Task: estimate the PET-MAD-S 1.6 (machine-learned potential) result for magnesium scandium sulfide (Fd-3m, No. 227) (on the lattice of MgIn2S4) (remark: without LO-TO splitting).
Answer: top zone-centre optical mode 341 1/cm